Crystal	Space group	Functional	Remark	Result
rhombohedral CaHgF₃	No. 161	PBEsol	-	mean atomic volume 16.4 Å3/atom
rhombohedral CuBiNF	No. 160	LDA	doubtful	lowest ω_opt(Γ) (< 0 if imaginary) -100.2 cm⁻¹